Calculated properties

| formula | space group | case | theory | remark | result |
|---|---|---|---|---|---|
| LuNiGa$_4$ | Cmcm | r2SCAN-relaxed structure, a < c < b | HSE06 + Boltzmann transport with a constant relaxation time | the same calculation in r2SCAN missed its lab check on Hall coefficients for a constant mean free path; so anisotropic that a polycrystal's value can lie far from the mean | ordinary weak-field Hall coefficient at 295 K (negative if electron-like) (field along a) 1.65 ×10⁻¹⁰ m³/C; ordinary weak-field Hall coefficient at 295 K (negative if electron-like) (field along b) 1.95 ×10⁻¹⁰ m³/C; ordinary weak-field Hall coefficient at 295 K (negative if electron-like) (field along c) 0.691 ×10⁻¹⁰ m³/C; ordinary weak-field Hall coefficient at 295 K (negative if electron-like) (averaged over directions) 1.43 ×10⁻¹⁰ m³/C |
| BiRe$_2$O$_6$ | C2/c | r2SCAN-relaxed structure, b < c < a | r2SCAN + Boltzmann transport with a constant mean free path | this method missed its lab check; so anisotropic that a polycrystal's value can lie far from the mean | ordinary weak-field Hall coefficient at 295 K (negative if electron-like) (averaged over directions) -7.52 ×10⁻¹⁰ m³/C |
| YRu4Sn6 | I-42m | r2SCAN structure | HSE06 + Boltzmann transport with a constant relaxation time | the same calculation in r2SCAN missed its lab check on Hall coefficients for a constant mean free path | ordinary weak-field Hall coefficient at 295 K (negative if electron-like) (field along a) 2.89 ×10⁻¹⁰ m³/C; ordinary weak-field Hall coefficient at 295 K (negative if electron-like) (field along c) 15.0 ×10⁻¹⁰ m³/C; ordinary weak-field Hall coefficient at 295 K (negative if electron-like) (averaged over directions) 6.92 ×10⁻¹⁰ m³/C |
| BaAg$_2$As$_2$ | I4/mmm | r2SCAN-relaxed structure | HSE06 + Boltzmann transport with a constant relaxation time | the same calculation in r2SCAN missed its lab check on Hall coefficients for a constant mean free path; the mean Hall coefficient's sign depends on the scattering that is assumed | ordinary weak-field Hall coefficient at 295 K (negative if electron-like) (field along a) 30.0 ×10⁻¹⁰ m³/C; ordinary weak-field Hall coefficient at 295 K (negative if electron-like) (field along c) 0.392 ×10⁻¹⁰ m³/C; ordinary weak-field Hall coefficient at 295 K (negative if electron-like) (averaged over directions) 20.2 ×10⁻¹⁰ m³/C |
| LuTl$_3$ | Pm$\bar{3}$m | r2SCAN-relaxed structure | r2SCAN + Boltzmann transport with a constant relaxation time | this method missed its lab check on Hall coefficients for a constant mean free path | ordinary weak-field Hall coefficient at 295 K (negative if electron-like) -2.43 ×10⁻¹⁰ m³/C |
| LaPd$_2$Ge$_2$ | I4/mmm | r2SCAN-relaxed structure | PBEsol + Boltzmann transport with a constant mean free path | the same calculation in r2SCAN missed its lab check | ordinary weak-field Hall coefficient at 295 K (negative if electron-like) (field along a) 1.65 ×10⁻¹⁰ m³/C; ordinary weak-field Hall coefficient at 295 K (negative if electron-like) (field along c) -1.40 ×10⁻¹⁰ m³/C; ordinary weak-field Hall coefficient at 295 K (negative if electron-like) (averaged over directions) 0.631 ×10⁻¹⁰ m³/C |
| TiP-type ZrP | - | r2SCAN-relaxed structure | r2SCAN + Boltzmann transport with a constant relaxation time | this method missed its lab check on Hall coefficients for a constant mean free path | ordinary weak-field Hall coefficient at 295 K (negative if electron-like) (field along a) -16.4 ×10⁻¹⁰ m³/C; ordinary weak-field Hall coefficient at 295 K (negative if electron-like) (field along c) -5.33 ×10⁻¹⁰ m³/C; ordinary weak-field Hall coefficient at 295 K (negative if electron-like) (averaged over directions) -12.7 ×10⁻¹⁰ m³/C |
| LaAl$_4$ | I4/mmm | r2SCAN-relaxed structure | r2SCAN with spin–orbit coupling + Boltzmann transport with a constant relaxation time | the same calculation in r2SCAN missed its lab check on Hall coefficients for a constant mean free path | ordinary weak-field Hall coefficient at 295 K (negative if electron-like) (field along a) 3.26 ×10⁻¹⁰ m³/C; ordinary weak-field Hall coefficient at 295 K (negative if electron-like) (field along c) 6.13 ×10⁻¹⁰ m³/C; ordinary weak-field Hall coefficient at 295 K (negative if electron-like) (averaged over directions) 4.22 ×10⁻¹⁰ m³/C |
| ScNi$_4$Sn | F$\bar{4}$3m | r2SCAN-relaxed structure | LAK + Boltzmann transport with a constant relaxation time | the same calculation in r2SCAN missed its lab check on Hall coefficients for a constant mean free path | ordinary weak-field Hall coefficient at 295 K (negative if electron-like) 2.47 ×10⁻¹⁰ m³/C |
| ZrOs$_2$ | P6$_3$/mmc | r2SCAN-relaxed structure | LAK + Boltzmann transport with a constant mean free path | the same calculation in r2SCAN missed its lab check | ordinary weak-field Hall coefficient at 295 K (negative if electron-like) (field along a) 0.055 ×10⁻¹⁰ m³/C; ordinary weak-field Hall coefficient at 295 K (negative if electron-like) (field along c) -3.44 ×10⁻¹⁰ m³/C; ordinary weak-field Hall coefficient at 295 K (negative if electron-like) (averaged over directions) -1.11 ×10⁻¹⁰ m³/C |
| Y$_3$Au$_2$ | P4/mbm | r2SCAN-relaxed structure | PBEsol + Boltzmann transport with a constant relaxation time | the same calculation in r2SCAN missed its lab check on Hall coefficients for a constant mean free path | ordinary weak-field Hall coefficient at 295 K (negative if electron-like) (field along a) -5.01 ×10⁻¹⁰ m³/C; ordinary weak-field Hall coefficient at 295 K (negative if electron-like) (field along c) 14.1 ×10⁻¹⁰ m³/C; ordinary weak-field Hall coefficient at 295 K (negative if electron-like) (averaged over directions) 1.36 ×10⁻¹⁰ m³/C |
| Sc$_4$Ir$_7$Si$_6$ | Im$\bar{3}$m | r2SCAN-relaxed structure | PBEsol + Boltzmann transport with a constant mean free path | the same calculation in r2SCAN missed its lab check; the mean Hall coefficient's sign depends on the scattering that is assumed | ordinary weak-field Hall coefficient at 295 K (negative if electron-like) 1.96 ×10⁻¹⁰ m³/C |